## clean buckled-dimer Ge(100)-p(2×2), reaction HfCl4 → HfCl3* + Cl* (dissociative adsorption), 1.28 nm² cell
r2SCAN+rVV10 results
length of the new Hf-Ge bond in the product: 2.65 Å
length of the new Cl-Ge bond in the product: 2.21 Å